| formula | system | method | remark | result |
|---|---|---|---|---|
| a-GaZnO (Ga:Zn = 1:1) | O atom (bonded to 1 Ga and 2 Zn at 1.83 to 1.97 Å) (the higher in coupling of 2 such), no defects, quench #1 | r2SCAN | such values missed their lab check; a learned potential made the glass | ¹⁷O NMR quadrupolar coupling parameter C_Q 4.06 MHz; asymmetry parameter of the nuclear quadrupole interaction 0.31 |
| a-GaZnO (Ga:Zn = 5:1) | O atom (bonded to 4 Ga; to 3 Ga without the defect; 2.88 Å from the defect) at an O vacancy holding one H (charge -1; as H on metal; the missing O was bonded to 3 Ga; nearest metals Ga at 1.3 Å, Ga at 2.0 Å, Ga at 2.4 Å, Ga at 3.0 Å and Ga at 3.5 Å) | HSE06 on r²SCAN geometries | such values missed their lab check; a learned potential made the glass; metals trap two of the electrons, and in HSE06 such forms are almost never as stable as charge +1 | ¹⁷O NMR quadrupolar coupling parameter C_Q 4.84 MHz |
| a-InGaO (In:Ga = 2:1) | O atom (bonded to 2 In and 1 Ga; 3.26 Å from the defect) at an O vacancy holding one H (charge +1; as H on metal; the missing O was bonded to 2 In and 1 Ga; nearest metals Ga at 1.9 Å, In at 2.0 Å, In at 2.1 Å, Ga at 3.4 Å and In at 3.6 Å) | LAK on r²SCAN geometries | such values missed their lab check; a learned potential made the glass | ¹⁷O NMR quadrupolar coupling parameter C_Q 5.57 MHz |
| Ga<sub>2</sub>O<sub>3</sub> in the amorphous phase | O atom (bonded to 3 Ga; 3.18 Å from the defect) at interstitial H (charge -1; as H on metal; nearest metals Ga at 1.5 Å, Ga at 3.0 Å, Ga at 3.1 Å, Ga at 3.1 Å and Ga at 3.2 Å) | r2SCAN | such values missed their lab check; a learned potential made the glass; usually not the lowest form at this charge | ¹⁷O NMR quadrupolar coupling parameter C_Q 4.59 MHz; asymmetry parameter of the nuclear quadrupole interaction 0.69 |
| low-density non-crystalline InGaZnO<sub>4</sub> (mass density 5.24 g/cm³) | O atom (bonded to 2 In, 1 Ga and 1 Zn; 2.73 Å from the defect) at an O vacancy holding one H (charge -1; as H on metal; the missing O was bonded to 1 In, 2 Ga and 1 Zn; nearest metals Zn at 1.6 Å, In at 2.0 Å, Ga at 2.3 Å, In at 3.2 Å and Ga at 3.4 Å) | LAK on r²SCAN geometries | such values missed their lab check; a learned potential made the glass; it may ionize in a larger cell; metals trap two of the electrons, and in HSE06 such forms are almost never as stable as charge +1 | ¹⁷O NMR quadrupolar coupling parameter C_Q 2.56 MHz |
| amorphous InGaZnO_x (In/Ga/Zn molar ratio 3/1/1) | O atom (bonded to 2 In, 1 Ga and 1 Zn; 3.83 Å from the defect) at an O vacancy holding one H (charge +1; as H on metal; the missing O was bonded to 3 In; nearest metals In at 2.1 Å, In at 2.1 Å, In at 2.1 Å, Ga at 3.5 Å and In at 3.8 Å) | HSE06 on r²SCAN geometries | such values missed their lab check; a learned potential made the glass | ¹⁷O NMR quadrupolar coupling parameter C_Q 2.72 MHz |
| amorphous InGaZnO_x (In/Ga/Zn molar ratio 1/1/4) | O atom (bonded to 1 In and 3 Zn; 3.09 Å from the defect) at an O vacancy holding one H (charge +1; as H on metal; the missing O was bonded to 4 Zn; nearest metals Zn at 2.0 Å, Zn at 2.0 Å, Zn at 2.0 Å, Zn at 3.0 Å and Zn at 3.4 Å) | HSE06 on r²SCAN geometries | such values missed their lab check; a learned potential made the glass | ¹⁷O NMR quadrupolar coupling parameter C_Q 3.01 MHz |
| amorphous InGaZnO_x (In/Ga/Zn molar ratio 3/1/2) | O atom (bonded to 1 In, 1 Ga and 1 Zn; 3.18 Å from the defect) at an O vacancy (charge 0; the missing O was bonded to 1 In, 1 Ga and 2 Zn; nearest metals Ga at 1.7 Å, Zn at 1.8 Å, Zn at 1.9 Å, In at 2.6 Å and Ga at 3.3 Å) | r2SCAN | such values missed their lab check; a learned potential made the glass | ¹⁷O NMR quadrupolar coupling parameter C_Q 4.43 MHz; asymmetry parameter of the nuclear quadrupole interaction 0.53 |
| amorphous In2O3 | O atom (of a hydroxyl; neighbours In at 2.20 Å (which has 5 O), In at 2.21 Å (5 O), In at 2.62 Å (6 O); H at 0.995 Å; 1.0 Å from the defect) at interstitial H (charge +1; as a hydroxyl; nearest metals In at 2.6 Å, In at 2.7 Å, In at 2.8 Å, In at 2.9 Å and In at 3.1 Å) | LAK on r²SCAN geometries | such values missed their lab check; a learned potential made the glass | ¹⁷O NMR quadrupolar coupling parameter C_Q 4.98 MHz; asymmetry parameter of the nuclear quadrupole interaction 0.86 |
| amorphous InGaZnO_x (In/Ga/Zn molar ratio 1/2/1) | O atom (bonded to 2 Ga and 2 Zn; to 2 Ga and 1 Zn without the defect; 3.64 Å from the defect) at an O vacancy holding one H (charge -1; as H on metal; the missing O was bonded to 1 In, 1 Ga and 1 Zn; nearest metals In at 2.0 Å, Zn at 2.1 Å, Ga at 2.6 Å, Ga at 3.2 Å and Zn at 3.5 Å) | LAK on r²SCAN geometries | such values missed their lab check; a learned potential made the glass; metals trap two of the electrons, and in HSE06 such forms are almost never as stable as charge +1; includes a lasting rearrangement of the glass | ¹⁷O NMR quadrupolar coupling parameter C_Q -2.43 MHz |
| amorphous InGaZnO_x (In/Ga/Zn molar ratio 10/1/1) | O atom (bonded to 4 In; 3.28 Å from the defect) at an O vacancy holding one H (charge -1; as H on metal; the missing O was bonded to 3 In; nearest metals In at 2.1 Å, In at 2.2 Å, In at 2.4 Å, Ga at 2.9 Å and In at 3.5 Å) | LAK on r²SCAN geometries | such values missed their lab check; a learned potential made the glass; it may ionize in a larger cell; metals trap two of the electrons, and in HSE06 such forms are almost never as stable as charge +1; includes a lasting rearrangement of the glass | ¹⁷O NMR quadrupolar coupling parameter C_Q 2.90 MHz |
| amorphous InGaZnO_x (In/Ga/Zn molar ratio 1/3/6) | O atom (bonded to 1 Ga and 4 Zn; 3.41 Å from the defect) at an O vacancy holding two H (charge 0; as two H on metals; the missing O was bonded to 1 Ga and 3 Zn; nearest metals Ga at 1.9 Å, Zn at 2.0 Å, Zn at 2.0 Å, Zn at 2.3 Å and Ga at 3.4 Å) | r2SCAN | such values missed their lab check; a learned potential made the glass | ¹⁷O NMR quadrupolar coupling parameter C_Q -1.93 MHz; asymmetry parameter of the nuclear quadrupole interaction 0.75 |
| amorphous InGaZnO_x (In/Ga/Zn molar ratio 1/1/2) | O atom (bonded to 2 In and 2 Zn at 1.97 to 2.22 Å), no defects, quench #3 | LAK on r²SCAN geometries | such values missed their lab check; a learned potential made the glass | ¹⁷O NMR quadrupolar coupling parameter C_Q 1.93 MHz |
| a-InZnO (In:Zn = 1:3) | O atom (bonded to 1 In and 3 Zn at 1.93 to 2.10 Å), no defects, quench #1 | LAK on r²SCAN geometries | such values missed their lab check; a learned potential made the glass | ¹⁷O NMR quadrupolar coupling parameter C_Q -1.70 MHz |
| amorphous In-Ga-Zn oxide (In:Ga:Zn = 2:1:2) | O atom (bonded to 2 In and 2 Ga; 2.43 Å from the defect) at an O vacancy (charge 0; the missing O was bonded to 1 In and 2 Ga; nearest metals Ga at 1.2 Å, In at 1.9 Å, Ga at 2.1 Å, Ga at 3.3 Å and Zn at 3.4 Å) | LAK on r²SCAN geometries | such values missed their lab check; a learned potential made the glass; it may ionize in a larger cell | ¹⁷O NMR quadrupolar coupling parameter C_Q -3.30 MHz |
| amorphous In-Ga-Zn oxide (In:Ga:Zn = 3:2:1) | O atom (bonded to 2 In and 1 Ga; 3.29 Å from the defect) at an O vacancy (charge 0; the missing O was bonded to 3 In and 1 Ga; nearest metals Ga at 1.4 Å, In at 1.8 Å, In at 2.3 Å, In at 2.9 Å and Ga at 3.7 Å) | HSE06 on r²SCAN geometries | such values missed their lab check; a learned potential made the glass; the structure isn't a minimum in HSE06 | ¹⁷O NMR quadrupolar coupling parameter C_Q 5.91 MHz |